{"compound": "the aqueous cleavage of the Si-N bond of Si(CH2SiH3)(OH)2-NHSiH3 (a cluster model of SiCN) by water (helped by H3PO4)", "system": "3 further explicit waters, etchant at 1 mol/L, associative path", "method": "ωB97M-V/SMD//B3LYP-D4", "remark": "this method missed its lab check", "ΔE_elec of the product complex vs. separated reactants [kJ/mol]": -105.1}
{"compound": "cleavage of the Si–N bond of the silicon nitride cluster model Si(NH2)(OH)2-NHSiH3 by H3PO4 in aqueous solution", "system": "3 further explicit waters, etchant at 1 mol/L, associative path", "method": "ωB97M-V/SMD//B3LYP-D4", "remark": "this method missed its lab check", "ΔE_elec of the product complex vs. separated reactants [kJ/mol]": -101.5}
{"compound": "aqueous oxidation of the Si-As bond of Si(OH)3-AsH2 (a cluster model of arsenic-doped silicon) by peracetic acid", "system": "3 further explicit waters, etchant at 1 mol/L, multistep oxidation", "method": "ωB97M-V/SMD//B3LYP-D4", "remark": "this method missed its lab check", "ΔE_elec of the product complex vs. separated reactants [kJ/mol]": -454.3}
{"compound": "the aqueous cleavage of the Si-Si bond of SiH2(OH)-SiH2OH (a cluster model of silicon) by HF", "system": "3 further explicit waters, etchant at 1 mol/L, associative path", "method": "ωB97M-V/SMD//B3LYP-D4", "remark": "this method missed its lab check", "ΔE_elec of the product complex vs. separated reactants [kJ/mol]": -161.3}